{"compound": "Ba3Mg4Au4", "space_group": "Immm, orthorhombic", "system": "neutral Ba vacancy (VBa) (14-fold site), 33-atom supercell, elemental reference states", "method": "r²SCAN+SOC", "remark": "doubtful: it includes the strain energy of another functional's geometry", "ΔEf [eV]": 2.90}
{"compound": "Mg5CuZn4", "space_group": "P4/mmm, tetragonal", "system": "neutral Mg-on-Zn antisite defect (MgZn) (14-fold site), 40-atom supercell, elemental reference states", "method": "MACE-MPA-0 (machine-learned potential)", "ΔEf [eV]": 0.35}
{"compound": "GaGeSe", "space_group": "R-3m", "system": "neutral Ge interstitial, 24-atom cell, from the pure elements", "method": "rVV10", "remark": "doubtful", "ΔEf [eV]": 2.10}
{"compound": "Ti4GaAlN2", "space_group": "P-6m2", "system": "neutral Ti vacancy (site 1 of 2), 32-atom cell, from the pure elements", "method": "HSE06", "remark": "doubtful: it includes the strain energy of another functional's geometry", "ΔEf [eV]": 3.54}
{"compound": "Ca4Au5Si3", "space_group": "Cm, monoclinic", "system": "neutral Ca vacancy (VCa) (next to 7 Au, 4 Ca and 5 Si), 36-atom supercell, elemental reference states", "method": "optB88-vdW", "remark": "doubtful: it includes the strain energy of another functional's geometry", "ΔEf [eV]": 2.80}
{"compound": "AgCu8Se6", "space_group": "R-3, rhombohedral", "system": "neutral Cu vacancy (VCu) (7-fold site), 30-atom supercell, elemental reference states", "method": "HSE06", "remark": "doubtful: it includes the strain energy of another functional's geometry", "ΔEf [eV]": 0.60}
{"compound": "VPt14Ni", "space_group": "P4/mmm, tetragonal", "system": "neutral Pt vacancy (Vac_Pt) (site 5 of 5), 32-atom supercell, elemental reference states", "method": "r²SCAN+rVV10", "remark": "doubtful: it includes the strain energy of another functional's geometry", "ΔEf [eV]": 1.36}
{"compound": "Al2B4N5As", "space_group": "Cm, monoclinic", "system": "neutral N vacancy (VN) (site 1 of 5), 24-atom supercell, elemental reference states", "method": "vdW-DF", "remark": "doubtful: it includes the strain energy of another functional's geometry", "ΔEf [eV]": 3.88}